zirconium vanadium oxide Zr15VO32 [P1, triclinic], (2-10) surface; r2SCAN meta-GGA; surface energy: 1.22 J/m2
ordered In0.25Ga0.75N [Pmn2_1, orthorhombic]; HSE06 hybrid DFT; complexity factor of the holes in HSE06: 1.3; hole mass in HSE06, in the lightest direction: 0.90 mₑ; hole mass in HSE06, in the heaviest direction: 1.86 mₑ; least vertical distance from the holes' band to the next, near its edge, in HSE06: 0.01 eV; assured complexity factor of the holes in HSE06: 1.3; assured density-of-states mass of the holes in HSE06: 1.55 mₑ